Calculated properties

compound  space group  functional  result
ordered V2Te0.5Se0.5  Imma  r²SCAN+D3(BJ)  mean nearest-neighbour (NN) distance of tellurium for a coordination number of 5 2.760 Å
Ag4TiTe2S2  C2  HSE06  mean nearest-neighbour (NN) distance of tellurium for a coordination number of 5 2.788 Å; mean nearest-neighbour (NN) distance of sulfur for a coordination number of 5 2.520 Å